Calculations on Mg2ZrTe4 (P2/m) with r2SCAN+rVV10 yield a mean atomic volume of 28.7 A^3/atom.

With HSE, we obtain for ThSiC2 (I-42d) a calculated bandgap energy of 0.89 eV.

With r²SCAN, we obtain for the ScMg3 (1 1 1) surface (Pm-3m) a work function Φ of 3.75 eV.

With r²SCAN, we obtain for a neutral Cu vacancy in sulvanite-type Cu3TaS4 (P-43m) (Cu-rich) a defect formation energy of 1.08 eV.

Calculations on the Zn3In3As4Te2 (1 0 0) surface (P-4m2) with r2SCAN+rVV10 yield a specific surface energy of 0.64 J m⁻².

Calculations on the CaY4Cu4Zn (1 0 0) surface (P4/m) with r²SCAN yield a work function Φ of 2.86 eV.

With HSE, we obtain for LiCu4Mg9BeAl5Te20 (P1) a calculated bandgap energy of 2.68 eV.

Calculations on NaNiSi2O6 (C2/c) with r²SCAN yield a D_calc of 3.68 g/cm3, an energy relative to competing phases of 68 meV atom⁻¹ and a cohesive energy (E_coh) of 5.53 eV per atom.

With QSGW, we obtain for Hg2(S2)(SO4) (C2) a QSGW direct band gap of 5.08 eV.

With r²SCAN, we obtain for PtSc2S4 (P-1) a D_calc of 4.77 g/cm3 and a cohesive energy (E_coh) of 5.21 eV per atom.

Calculations on the MgRh2Ge2 (11-20) surface (P-3m1) with r²SCAN yield a specific surface energy of 1.02 J m⁻².

With band alignment in G0W0 (on r2SCAN's bands), we obtain for the Sr4Sm4Ga3AlO16 (1 1 1) surface (P4mm) (remark: about 0.7 eV less on a face of like energy; a learned potential puts a cut that couldn't be used 0.23 J/m² lower; 4f levels left out) a G₀W₀ ionisation potential (IP) of 6.41 eV, a G0W0 electron affinity of 2.53 eV, a G0W0 valence band offset (hole barrier) from CdTe at the most stable surface of 0.12 eV and a lower of the electron and hole barriers from CdTe (G0W0) of 0.12 eV.